{"compound": "α-beryllia", "system": "K interstitial", "method": "DFT-HSE06", "remark": "a lower state may be missing; the carriers may be the host's own; the host's gap may be too narrow; this method missed its lab check", "E(+/0) - E_VBM [eV]": 6.92, "E_CBM - E(+/0) [eV]": 2.65}
{"compound": "arsenic(III) selenide", "space_group": "C2/m", "system": "Mn interstitial", "method": "DFT-HSE06", "remark": "a lower state may be missing; less sure for a partly filled d or f shell; this method missed its lab check", "E(2+/-) - E_VBM [eV]": 0.87, "E_CBM - E(2+/-) [eV]": 0.15}